With DD-RSH-CAM, we obtain for an Y_Al center in rhombohedral lanthanum aluminate in R-3c, #167 a nearest-neighbor Y-O distance (charge state +1) of 2.10 Å, an yttrium displacement from the lattice site in the +1 charge state of 0.05 Å, a nearest-neighbor Y-O distance (charge state 0) of 2.11 Å and an yttrium displacement from the lattice site in the 0 charge state of 0.00 Å. With LAK on r²SCAN geometries, we obtain for a Zn atom (neighbours O at 1.99, 2.00 and 2.00 Å; nearest metal Zn at 2.70 Å; 1.91 Å from the defect) with the most spin in its sphere at an O vacancy holding one H (charge 0; as H on metal; the missing O was bonded to 1 Ga and 3 Zn; nearest metals Zn at 1.7 Å, Zn at 1.9 Å, Ga at 2.1 Å, Zn at 2.2 Å and In at 3.4 Å) in a-InGaZnO4 (remark: not checked against measurements; a learned potential made the glass; it may ionize in a larger cell; the isotropic part lacks core polarization; this form is never the stable one in HSE06) an isotropic ⁶⁷Zn hyperfine coupling constant of 400 MHz, a principal value of A(⁶⁷Zn) with the smallest magnitude of 389 MHz, an intermediate-magnitude principal component of the zinc-67 hyperfine interaction of 390 MHz and a ⁶⁷Zn hyperfine tensor eigenvalue of greatest magnitude of 421 MHz.